Simulation summary

orthorhombic W<sub>2</sub>TaBC (Pmc2<sub>1</sub>, #26) by MACE-MPA-0 (machine-learned potential) -> Hill-averaged shear modulus G<sub>H</sub> 78.01 GPa, Hill Young's modulus E<sub>H</sub> 217.7 GPa, ν<sub>VRH</sub> 0.395, longitudinal sound speed in the polycrystalline material 5.254 km/s, shear sound speed (polycrystalline) 2.186 km/s, Θ<sub>D</sub> (elastic) 325.0 K
tetragonal InTa<sub>8</sub> (I4/mmm, #139) by PET-OMat-S (machine-learned potential) -> Hill-averaged shear modulus G<sub>H</sub> 56.33 GPa, Hill Young's modulus E<sub>H</sub> 152.0 GPa, stiffness matrix element C11 211.1 GPa, stiffness matrix element C12 155.1 GPa, stiffness matrix element C13 139.9 GPa, stiffness matrix element C33 220.6 GPa
trigonal FeCaRbCsH<sub>6</sub> (P3m1, #156) by PET-OMat-S (machine-learned potential) -> Hill-averaged shear modulus G<sub>H</sub> 13.07 GPa, Hill Young's modulus E<sub>H</sub> 31.23 GPa, stiffness matrix element C11 30.04 GPa, stiffness matrix element C12 9.21 GPa, stiffness matrix element C13 2.53 GPa, stiffness matrix element C33 72.37 GPa
TiCo6Al5 (Cmmm) by SevenNet-l3i5 (machine-learned potential) -> Hill-averaged shear modulus G<sub>H</sub> 73.24 GPa, Hill Young's modulus E<sub>H</sub> 191.4 GPa, ν<sub>VRH</sub> 0.307, longitudinal sound speed in the polycrystalline material 6.488 km/s, shear sound speed (polycrystalline) 3.423 km/s, Θ<sub>D</sub> (elastic) 499.4 K
CsLaCdS3 (Cmcm) by PET-MAD-S 1.6+D3(BJ) (machine-learned potential) -> Hill-averaged shear modulus G<sub>H</sub> 15.40 GPa, Hill Young's modulus E<sub>H</sub> 38.52 GPa, ν<sub>VRH</sub> 0.250, longitudinal sound speed in the polycrystalline material 3.256 km/s, shear sound speed (polycrystalline) 1.879 km/s, Θ<sub>D</sub> (elastic) 198.8 K
triclinic C<sub>6</sub>H<sub>11</sub>NS<sub>5</sub> (P1, #1) by r²SCAN+D3(BJ) -> Hill-averaged shear modulus G<sub>H</sub> 5.27 GPa, Hill Young's modulus E<sub>H</sub> 13.64 GPa, ν<sub>VRH</sub> 0.293
Ti2Nb7 (C2/m), at 2 GPa by MACE-MPA-0 (machine-learned potential) -> Hill-averaged shear modulus G<sub>H</sub> 13.38 GPa, Hill Young's modulus E<sub>H</sub> 38.99 GPa, ν<sub>VRH</sub> 0.456, longitudinal sound speed in the polycrystalline material 4.646 km/s, shear sound speed (polycrystalline) 1.315 km/s, Θ<sub>D</sub> (elastic) 171.1 K
tetragonal Al<sub>2</sub>In<sub>2</sub>PSb<sub>3</sub> (P-4m2, #115) by PET-OMat-S (machine-learned potential) -> Hill-averaged shear modulus G<sub>H</sub> 25.21 GPa, Hill Young's modulus E<sub>H</sub> 64.34 GPa, stiffness matrix element C11 88.52 GPa, stiffness matrix element C12 20.15 GPa, stiffness matrix element C13 36.13 GPa, stiffness matrix element C33 69.67 GPa
tetragonal Y<sub>4</sub>CPb<sub>2</sub> (I4/mmm, #139) by DFT (PBEsol) -> Hill-averaged shear modulus G<sub>H</sub> 40.93 GPa, Hill Young's modulus E<sub>H</sub> 102.5 GPa, stiffness matrix element C11 156.3 GPa, stiffness matrix element C12 23.10 GPa, stiffness matrix element C13 28.67 GPa, stiffness matrix element C33 147.9 GPa
RuCu3Al4 (Cmmm) by MACE-MPA-0 (machine-learned potential) -> Hill-averaged shear modulus G<sub>H</sub> 61.57 GPa, Hill Young's modulus E<sub>H</sub> 162.4 GPa, ν<sub>VRH</sub> 0.319, longitudinal sound speed in the polycrystalline material 6.066 km/s, shear sound speed (polycrystalline) 3.130 km/s, Θ<sub>D</sub> (elastic) 441.5 K
orthorhombic Hf<sub>2</sub>FeSi<sub>2</sub> (Immm, #71) by SevenNet-0 (machine-learned potential) -> Hill-averaged shear modulus G<sub>H</sub> 62.47 GPa, Hill Young's modulus E<sub>H</sub> 166.6 GPa, ν<sub>VRH</sub> 0.334, longitudinal sound speed in the polycrystalline material 5.015 km/s, shear sound speed (polycrystalline) 2.505 km/s, Θ<sub>D</sub> (elastic) 334.5 K
cubic WTa<sub>3</sub>C<sub>4</sub> (Pm-3m, #221) by PET-MAD-S 1.6 (machine-learned potential) -> Hill-averaged shear modulus G<sub>H</sub> 153.4 GPa, Hill Young's modulus E<sub>H</sub> 390.1 GPa, stiffness matrix element C11 651.7 GPa, stiffness matrix element C12 101.3 GPa, stiffness matrix element C44 101.5 GPa, ν<sub>VRH</sub> 0.272
trigonal MoNb<sub>2</sub>Ta<sub>3</sub>C<sub>6</sub> (P3m1, #156) by PET-OMat-S (machine-learned potential) -> Hill-averaged shear modulus G<sub>H</sub> 169.8 GPa, Hill Young's modulus E<sub>H</sub> 429.5 GPa, stiffness matrix element C11 517.9 GPa, stiffness matrix element C12 181.8 GPa, stiffness matrix element C13 214.5 GPa, stiffness matrix element C33 484.8 GPa
MnFe4Pt15 (P4/mmm) by PET-OMat-S (machine-learned potential) -> Hill-averaged shear modulus G<sub>H</sub> 79.39 GPa, Hill Young's modulus E<sub>H</sub> 210.4 GPa, stiffness matrix element C11 271.3 GPa, stiffness matrix element C12 166.2 GPa, stiffness matrix element C13 165.3 GPa, stiffness matrix element C33 270.9 GPa
tetragonal GaMnHf<sub>4</sub> (P4/mcc, #124) by SevenNet-0 (machine-learned potential) -> Hill-averaged shear modulus G<sub>H</sub> 24.04 GPa, Hill Young's modulus E<sub>H</sub> 67.47 GPa, stiffness matrix element C11 140.0 GPa, stiffness matrix element C12 100.1 GPa, stiffness matrix element C13 100.0 GPa, stiffness matrix element C33 172.2 GPa
tetragonal InLiGeS<sub>4</sub> (I-4, #82) by GAM -> Hill-averaged shear modulus G<sub>H</sub> 14.77 GPa, Hill Young's modulus E<sub>H</sub> 37.54 GPa, stiffness matrix element C11 40.51 GPa, stiffness matrix element C12 13.45 GPa, stiffness matrix element C13 24.74 GPa